{"formula": "wurtzite GaN alloyed with Sc at 16.7% of cation sites, with Sc filling contiguous (0001) planes in turn", "case": "relaxed lattice, Ga40Sc8N48 simulation cell", "xc": "DFT-LDA", "remark": "not checked against measurements", "longitudinal sound speed along c at open circuit [km/s]": 7.79}
{"formula": "wurtzite-type AlN with erbium substituted on 16.7% of the cation sites", "case": "cell and ions relaxed to zero stress, single Al40Er8N48 SQS cell", "xc": "HSE06 hybrid DFT", "longitudinal sound speed along c at open circuit [km/s]": 8.28}
{"formula": "wurtzite-structure GaN containing 25 at.% beryllium and 25 at.% silicon relative to total cations", "case": "cell and ions relaxed to zero stress, single Ga24Be12Si12N48 SQS cell", "xc": "HSE06 hybrid DFT", "remark": "not checked against measurements", "longitudinal sound speed along c at open circuit [km/s]": 9.31}
{"formula": "wurtzite-type Al0.83Sc0.17N with yttrium substituted on 4.17% of the cation sites", "case": "cell and ions relaxed to zero stress, single Al38Sc8Y2N48 SQS cell", "xc": "DFT-LDA", "longitudinal sound speed along c at open circuit [km/s]": 9.26}
{"formula": "wurtzite AlN with Zn on 37.5% of the cation sites and Mo on 12.5% of the cation sites", "case": "stress-free, one quasi-random Al24Zn18Mo6N48 cell", "xc": "HSE06 hybrid DFT", "remark": "the gap is narrow, which makes responses unsure; only r2SCAN+rVV10 found the lowest electronic state; an electronic state is unsure", "longitudinal sound speed along c at open circuit [km/s]": 7.23}
{"formula": "w-AlN:Sc with Sc at 16.7% of cation sites, located in every other (0001) cation plane", "case": "relaxed lattice, Al40Sc8N48 simulation cell", "xc": "HSE06 hybrid DFT", "longitudinal sound speed along c at open circuit [km/s]": 10.00}
{"formula": "wurtzite-structure GaN containing 4.17 at.% zinc and 4.17 at.% zirconium relative to total cations", "case": "cell and ions relaxed to zero stress, single Ga44Zn2Zr2N48 SQS cell", "xc": "r2SCAN meta-GGA", "remark": "not checked against measurements", "longitudinal sound speed along c at open circuit [km/s]": 7.85}
{"formula": "wurtzite-structure AlN containing 16.7 at.% magnesium and 16.7 at.% titanium relative to total cations", "case": "(0001)-oriented film at 0% biaxial strain, single Al32Mg8Ti8N48 special quasirandom structure", "xc": "r2SCAN meta-GGA", "remark": "not checked against measurements", "longitudinal sound speed along c at open circuit [km/s]": 9.40}
{"formula": "wurtzite AlN with Y on 41.7% of the cation sites", "case": "stress-free, one quasi-random Al28Y20N48 cell", "xc": "GGA-PBEsol", "longitudinal sound speed along c at open circuit [km/s]": 7.24}
{"formula": "wurtzite-structure GaN containing 8.33 at.% calcium and 8.33 at.% tin relative to total cations", "case": "cell and ions relaxed to zero stress, single Ga40Ca4Sn4N48 SQS cell", "xc": "DFT-LDA", "remark": "not checked against measurements", "longitudinal sound speed along c at open circuit [km/s]": 7.42}
{"formula": "wurtzite-type ZnO with calcium substituted on 25% of the cation sites", "case": "(0001)-oriented film at -1% biaxial strain, single Zn36Ca12O48 special quasirandom structure", "xc": "r2SCAN+rVV10", "remark": "not checked against measurements", "longitudinal sound speed along c at open circuit [km/s]": 6.03}
{"formula": "wurtzite GaN alloyed with Sc at 25% of cation sites, with Sc filling contiguous (0001) planes in turn", "case": "relaxed lattice, Ga36Sc12N48 simulation cell", "xc": "r2SCAN+rVV10", "remark": "not checked against measurements", "longitudinal sound speed along c at open circuit [km/s]": 7.85}
{"formula": "wurtzite-type ZnO with strontium substituted on 8.33% of the cation sites", "case": "cell and ions relaxed to zero stress, single Zn44Sr4O48 SQS cell", "xc": "r2SCAN+rVV10", "remark": "not checked against measurements", "longitudinal sound speed along c at open circuit [km/s]": 6.15}
{"formula": "Si-doped wurtzite Al0.75Sc0.25N with Si on 6.25% of cation sites and charge-compensating vacancies on 2.08% of cation sites", "case": "(0001)-oriented film at -2% biaxial strain, single Al32Sc12Si3N48 special quasirandom structure", "xc": "GGA-PBEsol", "remark": "not checked against measurements", "longitudinal sound speed along c at open circuit [km/s]": 9.29}
{"formula": "wurtzite AlN with Ca on 8.33% of the cation sites and Ta on 4.17% of the cation sites", "case": "stress-free, one quasi-random Al42Ca4Ta2N48 cell", "xc": "r2SCAN meta-GGA", "longitudinal sound speed along c at open circuit [km/s]": 9.53}
{"formula": "wurtzite-type Al0.67Sc0.33N with gallium substituted on 16.7% of the cation sites", "case": "(0001)-oriented film at +2% biaxial strain, single Al24Sc16Ga8N48 special quasirandom structure", "xc": "r2SCAN meta-GGA", "remark": "not checked against measurements", "longitudinal sound speed along c at open circuit [km/s]": 8.02}